DFT results

We ran r2SCAN on SrCaGaSi (space group Amm2) and found that its L* is 73, its CIE a* is 5, its CIELAB yellow-blue coordinate b* is 2 and its CIELAB chroma is 5.
We ran r2SCAN on Nb5GaSn2 (space group I4/mcm) and found that its L* is 78, its CIE a* is 0.00, its CIELAB yellow-blue coordinate b* is 3 and its CIELAB chroma is 3.
We ran r2SCAN on Ba2Pd6AuBi (space group R-3) and found that its L* is 77, its CIE a* is -2, its CIELAB yellow-blue coordinate b* is 4 and its CIELAB chroma is 4.
We ran r2SCAN on Ca4InGeN2 (space group Amm2) and found that its L* is 72, its CIE a* is 0.00, its CIELAB yellow-blue coordinate b* is 9 and its CIELAB chroma is 9.
When MnFeRh6 (space group P4/mmm) is calculated with r2SCAN, the L* is 89, the CIE a* is 0.00, the CIELAB yellow-blue coordinate b* is 3 and the CIELAB chroma is 3.
When HoIn3 (space group Pm-3m) is calculated with r2SCAN, the L* is 88, the CIE a* is -1, the CIELAB yellow-blue coordinate b* is 2 and the CIELAB chroma is 3.
We ran r2SCAN on YPt2Zn3 (space group Immm) and found that its L* is 79, its CIE a* is 6, its CIELAB yellow-blue coordinate b* is 4 and its CIELAB chroma is 7.
We ran r2SCAN on HfAl2Ge (space group I4/mmm) and found that its L* is 81, its CIE a* is -1, its CIELAB yellow-blue coordinate b* is -2 and its CIELAB chroma is 2.
When Hf2BiP (space group R3m) is calculated with r2SCAN, the L* is 77, the CIE a* is -3, the CIELAB yellow-blue coordinate b* is 3 and the CIELAB chroma is 4.
We ran r2SCAN on ThPd6Pb (space group P4/mmm) and found that its L* is 79, its CIE a* is -2, its CIELAB yellow-blue coordinate b* is 2 and its CIELAB chroma is 3.
When La3IrIn3Ge2 (space group P-62m) is calculated with r2SCAN, the L* is 76, the CIE a* is 1, the CIELAB yellow-blue coordinate b* is -2 and the CIELAB chroma is 3.
We ran r2SCAN on TiPt3Ga (space group C2/c) and found that its L* is 79, its CIE a* is 1, its CIELAB yellow-blue coordinate b* is 1 and its CIELAB chroma is 2.
When Sr3Ga2Si3 (space group Cmcm) is calculated with r2SCAN, the L* is 71, the CIE a* is -1, the CIELAB yellow-blue coordinate b* is 0.00 and the CIELAB chroma is 1.
When Zr2TiBi (space group P4/mmm) is calculated with r2SCAN, the L* is 77, the CIE a* is 0.00, the CIELAB yellow-blue coordinate b* is 0.00 and the CIELAB chroma is 0.00.
When Zr3PtP (space group Cmcm) is calculated with r2SCAN, the L* is 79, the CIE a* is 2, the CIELAB yellow-blue coordinate b* is 13 and the CIELAB chroma is 13.
When GdB6 (gadolinium hexaboride) (space group Pm-3m) is calculated with r2SCAN, the L* is 50, the CIE a* is 3, the CIELAB yellow-blue coordinate b* is -9 and the CIELAB chroma is 9.
We ran r2SCAN on Sc4NiPt2Zn (space group R-3m) and found that its L* is 66, its CIE a* is 6, its CIELAB yellow-blue coordinate b* is 9 and its CIELAB chroma is 11.
We ran r2SCAN on Mg2Pd2Al (space group C2/c) and found that its L* is 86, its CIE a* is 0.00, its CIELAB yellow-blue coordinate b* is 7 and its CIELAB chroma is 7.
When Ba2Ag2Au4Al (space group I4/mmm) is calculated with r2SCAN, the L* is 78, the CIE a* is 1, the CIELAB yellow-blue coordinate b* is 1 and the CIELAB chroma is 1.
When Ta3Al2C (space group P4132) is calculated with r2SCAN, the L* is 78, the CIE a* is 1, the CIELAB yellow-blue coordinate b* is 4 and the CIELAB chroma is 4.
We ran r2SCAN on La3Au4Zn4 (space group Immm) and found that its L* is 82, its CIE a* is 1, its CIELAB yellow-blue coordinate b* is 6 and its CIELAB chroma is 6.
We ran r2SCAN on V4Mo2Al3C3 (space group C2/c) and found that its L* is 71, its CIE a* is 4, its CIELAB yellow-blue coordinate b* is -7 and its CIELAB chroma is 8.
We ran r2SCAN on YbBe2H6 (space group P-1) and found that its L* is 39, its CIE a* is 1, its CIELAB yellow-blue coordinate b* is 1 and its CIELAB chroma is 2.
We ran r2SCAN on YMgGa6 (space group P4/mmm) and found that its L* is 91, its CIE a* is 0.00, its CIELAB yellow-blue coordinate b* is 0.00 and its CIELAB chroma is 0.00.